Simulation summary

crystal & symmetry & case & expt. & method & remark & calculated bandgap [eV] \\
\hline
HfZrB$_4$ & Pmmm, no. 47 & m/n superlattice, m = 1, n = 1 & - & HSE06 hybrid DFT & - & 0.00 \\
CsRbInGaO4 & I-4 & at 6 GPa & - & DFT (PBEsol) & - & 2.51 \\
Ba$_2$PdAuP$_2$ & P-6m2, no. 187 & P = 6 GPa & - & r2SCAN meta-GGA & - & 0.00 \\
KRbLi$_2$Te$_2$ & P4mm, no. 99 & - & - & HSE06 hybrid DFT & - & 3.15 \\
In$_5$P$_3$SO$_2$ & Pmm2, no. 25 & - & - & BLYP & - & 0.00 \\
RaBi$_2$O$_6$ & P-31m, no. 162 & - & - & r2SCAN meta-GGA & - & 1.78 \\
Cu$_2$GeTe$_3$ (copper germanium telluride) & Imm2, no. 44 & -2.25% uniaxial deformation along [001], cell otherwise fixed & - & optB86b-vdW & - & 0.00 \\
hexagonal zirconium monoxide & - & sheared by +1.8% between the [0001] and [1-100] axes & - & HSE06 hybrid DFT & - & 0.00 \\
MgLuZn & P-62m, no. 189 & - & - & rev-vdW-DF2 & - & 0.00 \\
Rb$_2$Na$_2$ZrS$_3$Se & P1, no. 1 & same cell size and shape as Cs$_2$Na$_2$ZrS$_3$Se & - & DD-r2SCANH & - & 5.16 \\
Ga2PSb & Pmn21 & - & - & B1WC & - & 0.73 \\
SbNS$_2$F$_6$ & C2/m, no. 12 & P = 1 GPa & - & DD-PBE0 & - & 4.95 \\
ZrIr$_2$SSe$_5$ & Cm, no. 8 & P = 3 GPa & - & HSE06 hybrid DFT & - & 0.00 \\
AgRuGa & Pmmm, no. 47 & - & - & r2SCAN meta-GGA & - & 0.00 \\
K$_2$PdClBr$_3$ & Amm2, no. 38 & - & - & vdW-DF3-opt1 & - & 1.01 \\
Ga$_2$SiTe & I-42d, no. 122 & - & - & HSE06 hybrid DFT & - & 1.44 \\
Ga2NSb & Pmc21 & at 6 GPa & - & SOGGA & - & 0.00 \\
La$_6$As$_2$SbBi$_2$P & C2/m, no. 12 & - & - & r2SCAN meta-GGA & - & 0.00 \\
WMo & Cmmm & on the lattice of TaMo & - & DFT-LDA & - & 0.00 \\
GeSe (germanium selenide) & Pnma, no. 62 & same cell size and shape as SnSe & unstrained GeSe (orthorhombic, Pnma): band gap = 1.16 eV & GW (G0W0 from HSE06) & - & 1.79 \\
Pd$_7$Co & Fm-3m, no. 225 & - & - & DFT (PBEsol) & - & 0.00 \\
MgCdAg$_2$ & Fm-3m, no. 225 & - & - & HSE06 hybrid DFT & - & 0.00 \\
BaPdF$_6$ (barium hexafluoropalladate) & Fm-3m, no. 225 & - & - & DFT-LDA & - & 2.09 \\
BaEu$_4$Y & P4/mmm, no. 123 & - & - & r2SCAN meta-GGA & - & 0.00 \\
Y$_2$S$_3$ (yttrium sulfide) & Fddd, no. 70 & same cell size and shape as Sc$_2$S$_3$ & unstrained Y2S3 (monoclinic, P21/m): band gap = 2.58 eV & DD-r2SCANH & - & 2.18 \\
1T-zirconium disulfide & - & - & band gap = 1.68 eV (n-type) & HSE06+D3(BJ) & - & 1.67 \\
CdO & F-43m & at 9 GPa & CdO (Fm-3m) at ambient pressure: optical gap = 2.3 eV (direct) & HSE06 hybrid DFT & - & 1.01 \\
CoPt$_4$ & I4/mmm, no. 139 & - & - & HSE06 hybrid DFT & - & 0.00 \\
zinc-blende silicon carbide & - & (110) biaxial strain, ε = +1.5% & unstrained SiC (3C, F-43m): band gap = 2.36 eV (approximate) & HSEsol & - & 2.05 \\
PrIrSi & P4/nmm, no. 129 & - & - & LDA+SOC & 4f levels left out & 0.00 \\
Sc$_2$GeSb$_2$Te$_7$ & P-3m1, no. 164 & - & - & r2SCAN+rVV10 & - & 0.33 \\
Sn$_2$PtS$_3$Se$_3$ & P3m1, no. 156 & -2.4% uniaxial deformation along [0001] & - & rVV10 & - & 0.00 \\